First-principles data

Mn substituting for Al (next to 9 Al and 3 Mo) in MoAl5 (C2/c) (1 in 30) was studied in PBEsol, where its density of states within about 0.4 eV of the Fermi energy equals 0.280 states/eV per atom, its spin polarization near the Fermi level equals -7.06 %, its net spin magnetic moment per cell equals 3.687 Bohr magnetons and its highest spin magnetic moment among all atomic sites equals 3.033 Bohr magnetons. Within PBEsol, InZnAuSc (#216) is found to have a density of states within about 0.4 eV of the Fermi energy of 0.345 states/eV per atom.